Simulation summary

r2SCAN run on tetragonal Ni2TbGe2 in I4/mmm finished: mass density = 8.80 g/cm³, decomposition energy ΔE_d (compound minus competing phases) = -44 meV atom⁻¹, DOS(E_F) = 0.61 per eV per atom
r2SCAN run on hexagonal InFe3Ge2 in P6/mmm finished: mass density = 7.61 g/cm³, decomposition energy ΔE_d (compound minus competing phases) = 58 meV atom⁻¹, crystal binding energy relative to isolated atoms = 4.02 eV atom⁻¹, DOS(E_F) = 0.35 per eV per atom
r2SCAN run on triclinic In3AuO6 in P-1 finished: mass density = 8.56 g/cm³, decomposition energy ΔE_d (compound minus competing phases) = 31 meV atom⁻¹, crystal binding energy relative to isolated atoms = 4.14 eV atom⁻¹
r2SCAN run on monoclinic AlGa2Dy2 in C2/m finished: mass density = 7.59 g/cm³, decomposition energy ΔE_d (compound minus competing phases) = 11 meV atom⁻¹, DOS(E_F) = 0.47 per eV per atom
r2SCAN run on Sr2Au3In2 in Cmcm finished: mass density = 9.15 g/cm³, decomposition energy ΔE_d (compound minus competing phases) = 3 meV atom⁻¹, crystal binding energy relative to isolated atoms = 3.38 eV atom⁻¹, DOS(E_F) = 0.41 per eV per atom
r2SCAN+rVV10 run on orthorhombic BeSiAs2 in Pna2_1 finished: mass density = 4.13 g/cm³, decomposition energy ΔE_d (compound minus competing phases) = 13 meV atom⁻¹, crystal binding energy relative to isolated atoms = 3.99 eV atom⁻¹
r2SCAN run on tetragonal CuBa2Ge2O7 in P-42_1m finished: mass density = 5.04 g/cm³, decomposition energy ΔE_d (compound minus competing phases) = 29 meV atom⁻¹, crystal binding energy relative to isolated atoms = 5.15 eV atom⁻¹
r2SCAN run on tetragonal Al2NiMn in P4/mmm finished: mass density = 5.48 g/cm³, decomposition energy ΔE_d (compound minus competing phases) = 9 meV atom⁻¹, crystal binding energy relative to isolated atoms = 4.26 eV atom⁻¹, DOS(E_F) = 0.46 per eV per atom
r2SCAN run on CsCu4S3 in P4/mmm finished: mass density = 5.31 g/cm³, decomposition energy ΔE_d (compound minus competing phases) = 14 meV atom⁻¹, crystal binding energy relative to isolated atoms = 3.67 eV atom⁻¹, DOS(E_F) = 0.49 per eV per atom
r2SCAN run on orthorhombic Ga3RhY4 in Pmm2 finished: mass density = 5.97 g/cm³, decomposition energy ΔE_d (compound minus competing phases) = 39 meV atom⁻¹, crystal binding energy relative to isolated atoms = 4.56 eV atom⁻¹, DOS(E_F) = 0.87 per eV per atom
r2SCAN+rVV10 run on orthorhombic ZnCd2Te2Se in Cmc2_1 finished: mass density = 5.74 g/cm³, decomposition energy ΔE_d (compound minus competing phases) = 30 meV atom⁻¹, crystal binding energy relative to isolated atoms = 2.60 eV atom⁻¹
r2SCAN run on orthorhombic TiY2O5 in Pnma finished: mass density = 4.73 g/cm³, decomposition energy ΔE_d (compound minus competing phases) = -20 meV atom⁻¹, crystal binding energy relative to isolated atoms = 7.12 eV atom⁻¹